Simulation summary

(1 0 0) RhSnTe surface in P21/c, monoclinic, 11.8 Å thick film by PBEsol -> E_vac − E_VBM 4.83 eV